Computed values

crystal	space group	system	method	remark	isotropic ¹¹⁵In hyperfine coupling a [MHz]	axial ¹¹⁵In hyperfine coupling b (A∥ = a + 2b) [MHz]
wurtzite GaN	No. 186	In–vacancy complex (In_{Ga}–V_{Ga}), charge -2, spin 1/2, about Cs symmetry, nucleus: In with 4 N at 2.07 to 2.17 Å, part of the defect, 2.07 Å from the atom with the most spin	r²SCAN on HSE06 geometries	the isotropic part lacks core polarization	-157	-3.28